Simulation summary

| compound | symmetry | case | method | remark | result |
|---|---|---|---|---|---|
| polar dissociation of gaseous SeH(NiPr₂) under electron impact (negative ion: SeH⁻, positive ion: rearranged NiPr₂⁺) | - | - | ωB97M-V//ωB97X-D3(BJ) | not checked against measurements | thermodynamic threshold (T = 0 K) 4.42 eV |
| HCOO on Mo(321) in the presence of preadsorbed acac (1.8 ligands/nm²) | - | 1.67 nm² cell, acac: acetylacetonate | RPBE//rev-vdW-DF2 | the same calculation in rev-vdW-DF2 missed its lab check on clean surfaces; the layer has a lower arrangement that the search missed; the clean surface's cell may differ in width | change in E_ads with respect to the pristine surface (positive = less strongly bound) 0.53 eV |
| amorphous ternary oxide containing indium and gallium in a mole ratio of 2 to 1 | - | O atom (bonded to 2 In and 1 Ga; 2.90 Å from the defect) at an O vacancy holding one H (charge +1; as H on metal; the missing O was bonded to 2 In and 1 Ga; nearest metals Ga at 1.9 Å, In at 2.1 Å, In at 2.7 Å, In at 3.3 Å and In at 3.5 Å) | r2SCAN | such values missed their lab check; a learned potential made the glass | ¹⁷O quadrupole coupling constant (C_Q) 4.68 MHz; EFG tensor asymmetry 0.62 |
| initially bare Nb(110), after adsorbing 6.5 H per nm² | - | reaction H(g) → H(surface), 0.92 nm² cell | r²SCAN+rVV10 | this method missed its lab check | mean differential reaction energy over the range from zero to this coverage -3.44 eV |
| wurtzite aluminium nitride | P6₃mc, #186 | Al-site Sc complexed with a N vacancy, spin-1/2 center with charge +2, near-Cs symmetry | HSE06 | - | net unpaired spin on all aluminum atoms combined 0.52 electrons; net unpaired spin on all nitrogen atoms combined 0.24 electrons; net unpaired spin on all scandium atoms combined 0.24 electrons |
| amorphous Ga₂O₃ network | - | reaction Ga-O + H2S → Ga-SH + H-O of one molecule with one Ga-O bond, TS structure for a 1.85 Å scissile bond chosen as representative, where the attacked gallium has 5 O ligands and the leaving oxygen binds 2 Ga at 126° to the bond | r²SCAN+rVV10 | a learned potential made the glass; other bonds change too; the attacked bond doesn't fully break | atoms-in-molecules (AIM) charge on the Ga undergoing attack 1.98 e; Bader charge on the leaving O atom -1.25 e; q_Bader(S of the molecule) -0.20 e; Bader charge on the transferred H atom 0.23 e |
| pristine bixbyite-type In₂O₃(111) | - | C atom (bonded to 3 H and C) of intact adsorbed EtOH, surface coverage 0.56 nm⁻² | r²SCAN+rVV10 | - | length of the C–H bond 1.09 Å; C–C bond length 1.51 Å; height along the surface normal, measured from the adsorbate-free slab's topmost heavy atom 2.1 Å |
| transition state for the gas-phase ligand-exchange reaction SiBr₄ + SiCl₄ → SiBr₃Cl + SiBrCl₃ | - | on the singlet potential energy surface | ωB97X-D3(BJ) | - | magnitude of the imaginary wavenumber 88 cm⁻¹; overall charge on the first reactant's atoms by Hirshfeld (stockholder) partitioning 0.10 e |
| amorphous ternary oxide containing indium and gallium in a mole ratio of 1 to 5 | - | O atom (bonded to 3 Ga; 3.87 Å from the defect) at an O vacancy with one H 2.2 Å away (charge -1; as H on metal; the missing O was bonded to 3 Ga; the metals nearest to the vacant site are Ga at 1.5 Å, Ga at 1.6 Å, Ga at 2.2 Å, In at 3.2 Å and Ga at 3.4 Å) | LAK on r²SCAN geometries | such values missed their lab check; a learned potential made the glass; metals trap two of the electrons, and in HSE06 such forms are almost never as stable as charge +1 | ¹⁷O quadrupole coupling constant (C_Q) 5.44 MHz |
| amorphous Al₂SiO₅ network | - | reaction Al-O + H2 → Al-H + H-O of one molecule with one Al-O bond, initial state with the molecule next to one typical site: 1.74 Å bond, target Al with 4 O neighbors, leaving O with 3 Al neighbors, angles to the bond 100° and 129° | r²SCAN+rVV10 | a learned potential made the glass | atoms-in-molecules (AIM) charge on the Al undergoing attack 2.50 e; Bader charge on the leaving O atom -1.65 e; net atomic charge of the molecule's attacking H from Bader analysis 0.07 e; Bader charge on the transferred H atom -0.12 e |
| gas-phase dissociative electron attachment e⁻ + ZnMe(SiCl3) → Zn(SiCl3)⁻ + CH3 | - | - | CCSD(T)//ωB97X-D3(BJ) | not checked against measurements | thermodynamic threshold (T = 0 K) 0.68 eV |
| amorphous ternary oxide containing indium and zinc in a mole ratio of 5 to 1 | - | In atom (with a share of the trapped electrons; neighbours O at 2.04, 2.12 and 2.29 Å; nearest metal In at 3.03 Å; 1.57 Å from the defect) at an O vacancy (charge 0; the missing O was bonded to 3 In; nearest metals In at 1.6 Å, In at 1.9 Å, In at 2.1 Å, In at 3.6 Å and In at 3.6 Å) | LAK on r²SCAN geometries | such values missed their lab check, which had only other elements; a learned potential made the glass; the sign means little, as η is near 1 | ¹¹⁵In NQCC (C_Q) -343 MHz; EFG tensor asymmetry 0.89 |
| a-InGaZnO₄ (6.9 OH/nm²) | - | band of the O-H stretch of hydrogen-bonded OH bonded to two Zn (one mode per cell) at the reacting site before the step O-SiH2(NEt2)* + H2O → O-SiH2(OH)* + HNEt2 (earlier: SiH2(NEt2)2 binds at O-H and loses NEt2 as HNEt2), lateral cell size 1.2 nm² | PBEsol | one small patch, and a learned potential made the glass | average length of the bonds undergoing the stretching vibration 0.989 Å |
| substrate-free ZrO₂ film 10 cation layers thick, cut parallel to the (112) plane of the tetragonal P42/nmc crystal | - | 3.6 x 3.6 x 5.2 Å reference cell for hkl, uncovered surfaces | r²SCAN on r²SCAN+rVV10 geometries | not checked against measurements; it may have no barrier to the lower form; only metastable | γ_surf (mean of both faces) 1.66 J/m^2; energy above the bulk monoclinic (P21/c) polymorph 461.9 meV per cation; magnitude of the vacuum-level offset between the two faces 0.00 eV |
| the aqueous reaction SiF3(N(CH3)(SiH3)) + HF → SiH3(NHCH3) + SiF4 | - | undissociated molecules at 1 mol/L in pure water, no explicit solvent | LC-ωPBE-D3(BJ)/SMD//B3LYP-D4 | checked against only a few measurements; the continuum hydrates HF too weakly | reaction free energy at 25 °C -40.8 kJ/mol |
| AlAs | F-43m | in hydrostatic tension | RPBE | not checked against measurements | theoretical isotropic tensile strength σ_th (first peak in true stress) 10.1 GPa; average engineering linear strain at the stress maximum 14 % |
| amorphous Ga-Zn oxide (Ga:Zn = 1:1) | - | Ga atom (bonded to 4 O; 3.31 Å from the defect) at an O vacancy (charge 0; the missing O was bonded to 1 Ga and 3 Zn; nearest metals Zn at 1.6 Å, Zn at 1.6 Å, Zn at 1.9 Å, Ga at 2.2 Å and Ga at 3.2 Å) | r2SCAN | not checked against measurements; a learned potential made the glass; with the core hole its sign may differ | ΔE_B(Ga 1s, initial state) with respect to the pristine-film Ga average -0.37 eV; defect-induced initial-state shift in the Ga 1s binding energy of the same atom -0.08 eV |
| mono-H-terminated Ge(111), one H per top-layer Ge | - | etch step I2(g) → I (on its neighbour I) + I (on the site's own Ge), with the surface's Ge-I parted (the first reaction of I2 near the Ge-Ge back bond of (*Ge)GeI3; once the site has reacted with 2 HI), lateral cell area of 1.25 nm² | transition-state theory on RPBE//r²SCAN+rVV10 | r2SCAN+rVV10 missed its lab check on barriers; another bond may react more easily | common logarithm of the reaction frequency per free site in s⁻¹ at 25 °C, gas supplied at 1 Torr -5.6; common logarithm of the reaction frequency per free site in s⁻¹ at 250 °C, gas supplied at 1 Torr -2.1; common logarithm of the reaction frequency per free site in s⁻¹ at 600 °C, gas supplied at 1 Torr -0.1 |
| α-quartz silicon(IV) oxide | P3₂21, #154 | Si-site Sn complexed with a Si vacancy, net spin moment: 0 μB for charge -2, 1 μB for charge -3 | HSE06 | the same atoms are lower as another defect; a lower electronic state was found; it has rearranged away from the named sites; one charge is never the lowest (negative U); an unsure charge correction; one vibration describes it poorly; such values missed their lab check | Huang–Rhys factor in charge state -2, starting from the geometry of charge state -3 88; effective vibrational quantum ħΩ at charge -2 along the generalized coordinate Q between charge states -2 and -3 59 meV; effective vibrational quantum ħΩ at charge -3 along the generalized coordinate Q between charge states -2 and -3 76 meV |
| O diffusion along the coincidence interface of Ir(111) with O-terminated α-quartz SiO2(0001) | - | matched at 13:4 surface cells, rotated by 13.9°, SiO2 strained by -0.4% and -0.4% | RPBE | the same calculation in r2SCAN missed its lab check; an idealized interface | relative stability of substitutional O (energy above the lowest-energy O state there) 0.00 eV |
| RuCl₂(CO)₃* + Al* -> RuCl(CO)₃* + AlCl* on Ru (0001) | - | - | harmonic transition-state theory on r²SCAN+rVV10//rev-vdW-DF2 | the same calculation in rev-vdW-DF2 missed its lab check on barriers; a ligand is bound by another atom than usual | log₁₀(k_−1/s⁻¹), reverse step, per site with θ = 1 for each reacting adsorbate, T = 300 °C 0.7 |
| Cl-terminated Si₀.₅Ge₀.₅(100)-(2×1) (one Cl per dimer atom) | - | C atom (in C2H5Zn; bonded to 3 H and C) of reacted ZnEt2 (split into C2H5ClZn (with Cl from the slab, on Cl) and C2H5 (on Ge)), surface coverage 0.82 nm⁻² | PBEsol ΔSCF on r²SCAN+rVV10 geometries | its lab check passed, but had no case like this; one random arrangement of the alloy; other products may be lower | C 1s BE (vs. E_vac of the adsorbate-free surface, one-point calibration to experiment) 289.92 eV |
| ordered Hf₀.₅Zr₀.₅O₂ | Pc, #7 | interstitial N atom, net spin moment: 1 μB for charge -2, 0 μB for charge -3 | HISS | one charge is never the lowest (negative U); the same atoms are lower as another defect; the host also self-traps holes; from an extrapolated curve; such barriers missed their lab check, and real ones can be far lower | E_b,p (classical, CC diagram, q = -3 before capture) 0.76 eV |
| hydroxylated (0001) slab of hexagonal La₂O₃ (OH coverage: 10.0 nm⁻²) | - | C atom (in C7H12NOZr; bonded to H, 2 C and Zr; one of 5 alike) of the adsorbed product of the step O-Zr(C5H5)(NMe2)2* + H2O → O-Zr(C5H5)(NMe2)(OH)* + HNMe2 (earlier: ZrCp(NMe2)3 binds at O-H and loses NMe2 as HNMe2), surface coverage 0.83 nm⁻² | r²SCAN on r²SCAN+rVV10 geometries | one of several forms of this termination; the surface is metastable, as it has a lower form; the product may have lower forms; a little less sure, as it converged slowly | Q_Bader of C (final state, incl. core-hole charge) -1.27 e; extra electrons in the adsorbate's Bader volumes with the core hole relative to the ground state (overestimate of charge transfer) 0.19 |